La2Si2O7 in non-crystalline form, reaction Si-O + H2S → Si-SH + H-O of one molecule with one Si-O bond, for one representative 1.66 Å Si–O bond, attacked Si coordinated by 4 O, leaving O by 2 Si, Si–O–Si angle 118° | PBE0-D3(BJ) on r2SCAN+rVV10 geometries (remark: a learned potential made the glass) | computed supercell bandgap at the Γ point prior to insertion of the molecule: 6.96 eV | computed Γ–Γ gap of the periodic cell at the reactant-complex geometry: 6.79 eV | computed Γ-point band gap of the product supercell: 6.77 eV
aqueous conversion of [Pt(SO4)(OH)(H2O)2]⁻ (square planar, singlet, ligand bound by 1 sulfuryl O) to [Pt(SO4)(OH)(H2O)]⁻ (square planar, singlet, ligand bound by 2 sulfuryl O), balanced by liquid water; ligand, in any protonation state: sulfate | PBE0-D3(BJ)/SMD//B3LYP-D4 with no outer waters (remark: not checked against measurements) | ΔG° at 25 °C: 9.5 kJ/mol